Compound & Space group & Functional & net magnetisation per magnetic atom with non-collinear spins allowed [μ_B] \\
\hline
CdMn3S4 & Cmmm & DFT (r2SCAN) & 0.00 \\
Ruddlesden–Popper FeSr2O3F & - & DFT (r2SCAN) & 0.00 \\